Calculated properties

Q: What does r²SCAN give for a Co interstitial in Ti3P-type Ta3Si?
A: The Co binding energy (one added atom) is -2.37 eV, the relaxation volume of one Co interstitial is 13.2 Å³ and the ΔM_tot of the cell on adding one Co atom is 1.01 μ_B.